Br-adsorbed Ru(0001) (θ = 11.9 Br/nm², initially adsorbate-free surface), surface unit cell of 0.76 nm² by r²SCAN+rVV10 (remark: a rebuilt layer, which a real surface needn't reach; from a provisional projection) → ICOHP_avg(Br–Ru) for introduced Br bound to 2 Ru (the highest of them more than 0.6 Å above that Br) -2.48 eV, average ICOBI(Br–Ru) (added Br bound to 2 Ru, one or more of which sit over 0.6 Å above it) 0.42